WC gives VW3Si2C6 [P3m1, No. 156] (pressurized to 10 GPa) a volume of 11.2 A^3/atom.
DFT-HSE06 gives CdMgSr10 [I4/mmm, No. 139] a computed bandgap energy of 0.00 eV.
PET-OMat-S+D3(BJ) (machine-learned potential) gives SrThBr6 [R-3] a volume of 36.2 A^3/atom.
DFT (LDA) gives PbSn [P4/mmm, No. 123] a density of states within about 0.4 eV of the Fermi energy of 0.464 states/eV per atom, a VRH shear modulus G of 10.91 GPa, a VRH-averaged elastic modulus E of 30.77 GPa, a Poisson's ratio from the Hill-averaged bulk and shear moduli of 0.410, a longitudinal wave velocity of the polycrystalline aggregate of 2.686 km s⁻¹ and a transverse wave speed c_T in a polycrystalline solid of 1.050 km s⁻¹.
DFT-r2SCAN gives Pd2Nb [Immm, No. 71] a unit-cell parameter a of 2.827 Å, a lattice constant b of 3.929 Å, a c lattice constant of 8.415 Å, a ρ_calc of 10.87 g/cm³, a mean distance to the closest neighbouring atom of 2.796 Å and a min. Pd–1NN distance of 2.796 Å.
DFT-PBEsol gives Pt2Ru4NbTa [I4/mmm, No. 139] a ΔE_f of -0.44 eV/atom.
DFT (LDA) predicts that ZnHgMg2Te3Se [Pm, No. 6] has a ΔE_f of -0.60 eV/atom.
r2SCAN+SOC gives AuLaSe2 [Pnnm, No. 58] (biaxially strained by -4.5% in the (010) plane, cell otherwise fixed) a strain energy per atom of 35.69 meV atom⁻¹ and a mean in-plane normal stress in the tension-positive convention of -4.882 GPa.
DFT-PBEsol gives Cs3RbPd2Te4 [C2] a volume of 36.4 A^3/atom.
r2SCAN-L gives GaAgZr [P-6m2, No. 187] a ΔE_f of -0.30 eV/atom.
r2SCAN50 predicts that As4Se5 [P21/m, No. 11] (pressurized to 6 GPa) has a computed minimum vertical band gap of 3.635 eV.
HSE12s gives Ni2GeO4 [Fd-3m] (at 16 GPa) (remark: without LO-TO splitting) an ω_max(Γ) of 871 cm^-1.
DFT-PBEsol gives MgCdC2N4 [R-3m] (1 + 1 superlattice) a mean high-frequency relative permittivity of 3.925, a mean κ_lat (T = 300 K) of 6.645 W/mK, a κ_L (⊥ c, 300 K) of 6.698 W/mK, an average κ_L at 300 K (isotopically pure) of 6.710 W/mK, an orientationally averaged refractive index in the long-wavelength limit of 1.981 and a n_e − n_o of 0.631.
DFT-r2SCAN gives SnNb2 [Cmmm, No. 65] a ΔE_f of -0.13 eV/atom.
HSE12s predicts that NiV [P21/m, No. 11] ([010] axis strained uniaxially by +0.8%) has a lowest zone-center optical phonon frequency (negative if imaginary) of 79.71 cm^-1.
PET-MAD-S 1.6 (machine-learned potential) predicts that SnCu2S2Se [Imm2, No. 44] (remark: without LO-TO splitting) has an ω_max(Γ) of 334 cm^-1.